First-principles data

Pd$_5$NbZr$_6$ (Immm, #71) by DFT (r2SCAN) → Nb-site V$_{zz}$ -0.57 ×10²¹ V/m², Nb quadrupolar asymmetry parameter η$_Q$ 0.24, size of the Nb NMR quadrupolar coupling C$_Q$ 4.37 MHz, highest-frequency Nb NQR line 0.726 MHz
Al$_2$AgPd (P4/mmm, #123) by DFT (r2SCAN) → Al-site V$_{zz}$ -0.66 ×10²¹ V/m², Al quadrupolar asymmetry parameter η$_Q$ 0.83, size of the Al NMR quadrupolar coupling C$_Q$ 2.35 MHz, highest-frequency Al NQR line 0.639 MHz
InAu$_5$Si (P4/mmm, #123) by DFT (r2SCAN) → In-site V$_{zz}$ -3.40 ×10²¹ V/m², In quadrupolar asymmetry parameter η$_Q$ 0.00, size of the In NMR quadrupolar coupling C$_Q$ 63.5 MHz, highest-frequency In NQR line 10.6 MHz, Si-site V$_{zz}$ 2.38 ×10²¹ V/m², Si quadrupolar asymmetry parameter η$_Q$ 0.00
Al$_3$Ti$_2$Hf$_3$ (P6$_3$/mcm, #193) by DFT (r2SCAN) → Hf-site V$_{zz}$ 8.94 ×10²¹ V/m², Hf quadrupolar asymmetry parameter η$_Q$ 0.99, size of the Hf NMR quadrupolar coupling C$_Q$ 729 MHz, highest-frequency Hf NQR line 140 MHz, Ti-site V$_{zz}$ -1.97 ×10²¹ V/m², Ti quadrupolar asymmetry parameter η$_Q$ 0.00
Zn$_3$Cu$_2$Mg$_4$ (C2/m, #12) by DFT (r2SCAN) → Cu-site V$_{zz}$ 2.52 ×10²¹ V/m², Cu quadrupolar asymmetry parameter η$_Q$ 0.74, size of the Cu NMR quadrupolar coupling C$_Q$ 13.4 MHz, highest-frequency Cu NQR line 7.30 MHz
Ti8Nb2Ir (C2/m) by DFT (r2SCAN) → Nb-site V$_{zz}$ -4.38 ×10²¹ V/m², Nb quadrupolar asymmetry parameter η$_Q$ 0.68, size of the Nb NMR quadrupolar coupling C$_Q$ 33.9 MHz, highest-frequency Nb NQR line 5.43 MHz
Sn$_2$AgCuSr (I$\bar{4}$m2, #119) by DFT (r2SCAN) → Sr-site V$_{zz}$ 0.87 ×10²¹ V/m², Sr quadrupolar asymmetry parameter η$_Q$ 0.00, size of the Sr NMR quadrupolar coupling C$_Q$ 6.40 MHz, highest-frequency Sr NQR line 1.07 MHz, Cu-site V$_{zz}$ -0.50 ×10²¹ V/m², Cu quadrupolar asymmetry parameter η$_Q$ 0.00
Ru$_5$Sc$_2$GeB$_2$ (P4/mbm, #127) by DFT (r2SCAN) → Sc-site V$_{zz}$ -2.90 ×10²¹ V/m², Sc quadrupolar asymmetry parameter η$_Q$ 0.61, size of the Sc NMR quadrupolar coupling C$_Q$ 15.4 MHz, highest-frequency Sc NQR line 3.18 MHz, Ge-site V$_{zz}$ 7.74 ×10²¹ V/m², Ge quadrupolar asymmetry parameter η$_Q$ 0.00
Ga$_2$Zn$_2$Ba (I4/mmm, #139) by DFT (r2SCAN) → Ba-site V$_{zz}$ 4.14 ×10²¹ V/m², Ba quadrupolar asymmetry parameter η$_Q$ 0.00, size of the Ba NMR quadrupolar coupling C$_Q$ 23.7 MHz, highest-frequency Ba NQR line 11.8 MHz, Zn-site V$_{zz}$ -1.92 ×10²¹ V/m², Zn quadrupolar asymmetry parameter η$_Q$ 0.00
MgBa$_2$Sb$_2$ (Ibam, #72) by r2SCAN+rVV10 → Ba-site V$_{zz}$ -3.45 ×10²¹ V/m², Ba quadrupolar asymmetry parameter η$_Q$ 0.27, size of the Ba NMR quadrupolar coupling C$_Q$ 19.7 MHz, highest-frequency Ba NQR line 9.96 MHz, Mg-site V$_{zz}$ 0.138 ×10²¹ V/m², Mg quadrupolar asymmetry parameter η$_Q$ 0.87
BaSrPdO3 (C2/m) by DFT (r2SCAN) → Ba-site V$_{zz}$ -6.69 ×10²¹ V/m², Ba quadrupolar asymmetry parameter η$_Q$ 0.44, size of the Ba NMR quadrupolar coupling C$_Q$ 38.2 MHz, highest-frequency Ba NQR line 19.7 MHz, Sr-site V$_{zz}$ -1.78 ×10²¹ V/m², Sr quadrupolar asymmetry parameter η$_Q$ 0.99
Mn$_2$NaCl$_5$ (Cmcm, #63) by r2SCAN+U+rVV10 → Na-site V$_{zz}$ 0.70 ×10²¹ V/m², Na quadrupolar asymmetry parameter η$_Q$ 0.71, size of the Na NMR quadrupolar coupling C$_Q$ 1.75 MHz, highest-frequency Na NQR line 0.948 MHz, Mn-site V$_{zz}$ -4.87 ×10²¹ V/m², Mn quadrupolar asymmetry parameter η$_Q$ 0.34
SnZrTe$_3$ (Pnma, #62) by r2SCAN+rVV10 → Zr-site V$_{zz}$ -3.37 ×10²¹ V/m², Zr quadrupolar asymmetry parameter η$_Q$ 0.30, size of the Zr NMR quadrupolar coupling C$_Q$ 14.3 MHz, highest-frequency Zr NQR line 4.22 MHz, Sn-site V$_{zz}$ -7.19 ×10²¹ V/m², Sn quadrupolar asymmetry parameter η$_Q$ 0.67
Cu$_2$CaSrO$_4$ (I4/mmm, #139) by r2SCAN+U → O-site V$_{zz}$ 12.0 ×10²¹ V/m², O quadrupolar asymmetry parameter η$_Q$ 0.52, size of the O NMR quadrupolar coupling C$_Q$ 7.43 MHz, highest-frequency O NQR line 2.13 MHz
AgCs$_6$I$_5$ (C2/m, #12) by r2SCAN+rVV10 → Ag-site V$_{zz}$ -0.03 ×10²¹ V/m², Ag quadrupolar asymmetry parameter η$_Q$ 0.80
AlF3 (Cmmm) by DFT (r2SCAN) → Al-site V$_{zz}$ -0.39 ×10²¹ V/m², Al quadrupolar asymmetry parameter η$_Q$ 0.00, size of the Al NMR quadrupolar coupling C$_Q$ 1.37 MHz, highest-frequency Al NQR line 0.410 MHz